* bare TiN(100) versus amorphous Si3N4 with 4.3 NH2 and 4.3 NH per nm², initial uptake of bis(ethylcyclopentadienyl)ruthenium after the inhibitor butanal (100 Pa; a full layer wherever it stays), precursor at 10 Pa: transition-state theory on r2SCAN+rVV10 (no better than guessing on published processes) (remark: this method missed its lab check on sticking probabilities; first steps on ideal surfaces, not a film's selectivity; one patch of a glass that a learned potential made; the slab has a lower form; this approach missed its lab check on selectivity; uptake on Si3N4 is rough; uptake on TiN(100) is rough) base-10 logarithm of the TiN(100)-to-Si3N4 uptake rate ratio at 150 °C -8.3, base-10 logarithm of the TiN(100)-to-Si3N4 uptake rate ratio at 250 °C -6.6, base-10 logarithm of the TiN(100)-to-Si3N4 uptake rate ratio at 350 °C -5.5